Simulation summary

We ran hybrid DFT (HSE06) on Ni₁₂AlBi₃ (space group P4/mmm, no. 123) and found that its calculated band gap is 0.00 eV.